DFT results

We ran r²SCAN on Rb2Zn2ThSeS4 in Cmcm and found that its density is 4.41 g/cm³, its energy above competing phases is 35 meV/atom and its cohesive energy is 3.98 eV/atom.

We ran r2SCAN+U on Sr2MnSn2O8 (strontium manganese tin oxide) in #12 and found that its density is 5.44 g/cm³ and its energy above competing phases is 26 meV/atom.